First-principles data

reactant complex of the gas-phase oxidative addition Ru(chd)(CO)2 + H2O → RuH(chd)(OH)(CO)2, singlet; chd: 1,3-cyclohexadiene by ωB97X-D3(BJ) -> entropy relative to the separated reactants at 298 K and 1 bar -136.4 J/(mol K), Hirshfeld partial charge summed over the first reactant's atoms -0.16 e
reduced-density amorphous InGaZnO₄ (ρ = 4.75 g cm⁻³), In atom (neighbours O at 2.05, 2.09, 2.13 and 2.14 Å; nearest metal Ga at 3.24 Å; 2.21 Å from the defect) at an O vacancy (charge +1; the missing O was bonded to 1 In and 2 Ga; nearest metals Ga at 1.9 Å, In at 2.2 Å, Ga at 2.6 Å, Zn at 3.2 Å and Zn at 3.3 Å) by r²SCAN (remark: a learned potential made the glass; this form is never the stable one in HSE06) -> s-orbital spin population in the atom's PAW sphere 0.033 electrons, on-site p spin magnetisation within the PAW radius 0.026 electrons, on-site d spin population (PAW sphere) 0.009 electrons
rock salt AlN with Er on 16.7% of the cation sites, stress-free, one quasi-random Al40Er8N48 cell by r²SCAN (remark: not checked against measurements) -> unit-cell dimension a 4.225 Å
excess Zn atom dissolved in methylated organosilicate (SiCOH), one –CH3 per Si, εF = Eg/2, referenced to the VBM by HSE06 on r²SCAN geometries (remark: not checked against measurements; the glass is a bond-switching model; no lower charge was tried) -> energetically favored charge state 0.00 e
the aqueous oxidation of the Si-Si bond of Si(SiH3)2(OH)-SiH3 (a cluster model of silicon) by Br2, 3 further explicit waters, etchant at 1 mol/L, one-step oxidation by ωB97M-V/SMD//B3LYP-D4 (remark: this method missed its lab check) -> maximum Gibbs energy rise from the reactants or any minimum to a later transition state at 25 °C 79.9 kJ/mol, common logarithm of the transition-state theory (TST) rate per bond per second in 1 molar etchant at 25 °C -1.2, dilute-limit log k at 25 °C (k = second-order Eyring rate constant per bond in M⁻¹ s⁻¹) -1.2
CoCp2 adsorbed on Co/Si-terminated CoSi(100) by detailed balance with unit sticking on optB88-vdW//rev-vdW-DF2 (remark: the same calculation in rev-vdW-DF2 missed its lab check on binding energies) -> desorption rate constant at 200 °C, log10(k/s⁻¹) 4.1, desorption rate constant at 300 °C, log10(k/s⁻¹) 6.5, desorption rate constant at 400 °C, log10(k/s⁻¹) 8.1
a free-standing (110) film of 7 cation layers cut from polar orthorhombic (Pca21) Hf0.5Zr0.5O2, polar axis c, Hf and Zr in alternate planes, bare by LDA on r²SCAN+rVV10 geometries (remark: not checked against measurements) -> γ_surf (mean of both faces) 1.92 J m⁻², energy measured from that of the bulk P21/c monoclinic structure 675.0 meV per cation, ΔE_bulk of the parent phase relative to the m-phase (P21/c) 43.9 meV per cation, size of the vacuum-level shift from one face to the other 0.14 eV
the Σ17 (530)[001] symmetric tilt grain boundary in fcc Ir by r²SCAN (remark: not checked against measurements) -> work of separation of the interface 4.61 J m⁻²